Within PBEsol on rescaled r2SCAN geometries, Ar_{i} diffusion in cubic TiC [Fm-3m] (at the energy minimum Ar displaces one C atom and sits on its lattice site) (remark: not checked against measurements; the lowest interstitial has a host atom off its site, which may take a high barrier to reach; the small cell strains the saddle, raising its energy; a lower path may have been missed) is found to have a migration barrier for 3D diffusion without ZPE correction of 5.10 eV and a migration energy Em for three-dimensional diffusion including r2SCAN ZPE of 5.10 eV.